Computed values

rev-vdW-DF2 gives epsilon-zirconium dihydride [I4/mmm] a relative energy of a competing Fm-3m phase (this structure = 0) of 0.009 eV per atom.